{"formula": "amorphous SiO2 surface with an OH density of 4.1 nm⁻²", "case": "AsH3 adsorbed, 1.45 nm² supercell", "xc": "HSE06-D3(BJ)//r2SCAN+rVV10", "remark": "not checked against measurements; one patch of a glass that a learned potential made; the slab has a lower form", "molecular E_ads, negative for exothermic adsorption [eV]": -0.53}